MgAl3GeN5 (P21) | r2SCAN | shear modulus of elasticity 115 GPa | Young's modulus 287 GPa
Al3 Ge2 Os2 Re1 (#123) | r2SCAN | formation energy per atom -0.35 eV per atom
calcium metavanadate (#139) | G₀W₀@r2SCAN, with spin-orbit coupling where it matters, at 300 K | G0W0 electron density-of-states effective mass 2.07 m_0
La2 O4 (#12) | Boltzmann equation in the hybrid HSE06 | relative weight of the Wigner coherence term in κ_lat at 300 K (BTE with the HSE06 hybrid functional) 2.42 % | κph anisotropy ratio (max/min, 300 K, HSE06-BTE) 1.55 | min. principal κL (300 K, BTE, HSE06) 5.94 W/m·K | average phonon linewidth as a percentage of frequency at 300 K from a BTE calculation at the HSE06 level 2.16 % | orientation-averaged phonon thermal conductivity at 300 K calculated with the HSE06 hybrid functional 7.9 W/m·K
antimony selenide (#12), temperature: 600, bands: hse06, carriers: electrons, doping: 19 | strained cells' stresses (r2SCAN+rVV10) | longitudinal modulus used as AMSET input 52 GPa
cadmium tellurite (#61), temperature: 300 | r2SCAN | four-phonon contribution to the total scattering rate of heat-carrying phonons at 300 K (BTE, r2SCAN) 13.5 % | phonon mean free path at 50% cumulative lattice thermal conductivity at 300 K (BTE, r2SCAN) 30.5 nm
Ca2 Pb1 S1 Se3 Sr1 (#123), (110) slab | r2SCAN | E_surf 0.50 J/m2
CaSc3O5 (Cmcm), (132) surface | r2SCAN | E_surf 1.23 J/m2
S2 Se2 Sn1 Sr3 (#8), start: r²SCAN, carriers: holes | G₀W₀@r2SCAN, with spin-orbit coupling where it matters, at 300 K | G0W0 hole density-of-states effective mass 0.20 m_0
YMg4Zr3 (Im-3m) | r2SCAN | D_calc 4.14 g/cm^3 | decomposition energy (negative if stable) 127 meV/atom | cohesion energy 3.43 eV per atom | DOS at EF 0.60 per eV per atom
Br5 H4 In4 N1 (#81) | r2SCAN+rVV10 | total magnetic moment per atom 0.00 μB per atom
Bi1 Li1 S2 (#141) | r2SCAN (remark: without LO-TO splitting) | top zone-centre optical mode 223 cm-1
Ge2 Se1 (#65) | HSE06 | computed electronic band gap 0.24 eV
Mn2FeO3 (I-4m2), start: HSE06 | spin-polarised G₀W₀@HSE06 (with PBEsol+U's spin-orbit coupling added) | HSE06+G0W0 band gap with spin-orbit coupling 1.17 eV | energy separation between spin-up and spin-down conduction band minima from one-shot GW on HSE06 with spin-orbit interaction 0.00 eV | energy of the lowest unoccupied d state above the CBM (G0W0 on HSE06, with SOC) 2.50 eV
Pa2BeB10 (I4/mmm) | r2SCAN | computed electronic band gap 0.00 eV
Ca1 Co6 O12 (#2) | r2SCAN+U | formation energy per atom -1.25 eV per atom
As1 Cd1 In1 Mg1 Se2 (#156), start: r²SCAN, carriers: electrons | G₀W₀@r2SCAN, with spin-orbit coupling where it matters, at 300 K | G0W0 electron density-of-states effective mass 0.10 m_0
Mg2 O8 Pt3 (#160) | Boltzmann equation in r2SCAN | relative coherence contribution to the lattice thermal conductivity at 300 K (BTE, r2SCAN) 0.55 % | ratio of κL in the most conductive direction to that in the least conductive at 300 K (Boltzmann transport, r²SCAN) 1.79 | smallest eigenvalue of the κL tensor at 300 K (r2SCAN-BTE) 21.90 W/m·K | r2SCAN Boltzmann-equation mean phonon linewidth relative to frequency at 300 K 0.51 % | κl,avg at T = 300 K (r²SCAN) 33.4 W/m·K
CuAsTe2 (Cc) | r2SCAN+rVV10 | formation energy per atom 0.06 eV per atom
ordered Mg₀.₅Cd₀.₅Sb₂ (#22), temperature: 600, bands: hse06, carriers: electrons, doping: 19 | perturbation theory (r2SCAN) | AMSET input high-frequency relative permittivity 15.6
Ir6 La4 O19 (#197) | r2SCAN | D_calc 8.98 g/cm^3 | decomposition energy (negative if stable) 19 meV/atom | cohesion energy 5.78 eV per atom
Ga1 Li1 O3 Zn1 (#21) | G₀W₀@r2SCAN | fast impact-ionisation onset E_onset (electrons, G0W0) 11.9 eV | computed G₀W₀ bandgap Eg entering the impact ionisation rates 4.64 eV | hole energy at the onset of rapid impact ionization from G₀W₀ 12.5 eV | G0W0 electron lifetime at 15 eV above the CBM 3.52 fs
kesterite Ag₂FeSnS₄ | r2SCAN with the gap of HSE06, with independent particles | imaginary refractive index k of the film at 193 nm 1.23 | index of refraction of the film at 193 nm 2.52
Ba1 La1 S4 Sc2 Se2 Tl1 (#9) | Boltzmann equation in the hybrid HSE06 | off-diagonal share of the phonon thermal conductivity at 300 K calculated with HSE06 35 % | κph anisotropy ratio (max/min, 300 K, HSE06-BTE) 1.95 | min. principal κL (300 K, BTE, HSE06) 0.47 W/m·K | HSE06 average phonon linewidth-to-frequency ratio at 300 K 3.6 % | orientationally averaged κph at T = 300 K from the BTE with HSE06 force constants 0.65 W/m·K
AgAuCl2 (R-3m) | HSEsol | high-frequency relative permittivity 3.81 | wavenumber of the lowest optical phonon at the Γ point 58 cm-1 | frequency of the highest optical mode at the Γ point (LO–TO splitting included) 357 cm-1
B7 P7 Si2 (#160) | r2SCAN (remark: without LO-TO splitting) | top zone-centre optical mode 794 cm-1
Cs1 Ge2 Te4 Tl1 (#14) | r2SCAN+rVV10 | formation energy per atom -0.40 eV per atom
Li2 Mg1 Se2 (#160), bands: hse06, direction: fastest, kelvin: 300, field: 100, length: 50 | ensemble Monte Carlo (on r2SCAN's valleys corrected by HSE06) | electron peak velocity v_peak 1.44 10⁷ cm/s | electric field to reach 90% of the maximum electron drift velocity 110 kV/cm | field Ep at the maximum of the electron velocity-field characteristic 150 kV/cm | percentage fall in electron velocity from its maximum on doubling the field 33 % | electron drift velocity vd at E = 100 kV/cm 1.22 10⁷ cm/s | ensemble-averaged electron energy at a field strength of 100 kV/cm 0.086 eV
diyttrium carbide electride, (0001) slab | r2SCAN+D4 | E_surf 0.93 J/m2
SbOF (P21/c) | r2SCAN+rVV10 | bulk elastic modulus 32 GPa
C1 Li1 O2 Ti2 (#164) | r2SCAN | total magnetic moment per atom 0.00 μB per atom
LiNi7O8 (P-1), double counting: following, bands: r2scan, kelvin: 600 | r2SCAN+DMFT at 600 K with no U on the anions, paramagnetic, with an assumed rate for phonons | DMFT-calculated dc resistivity in the PM phase at 600 K 381 μΩ-cm | S(600 K) from paramagnetic DMFT 55 μV/K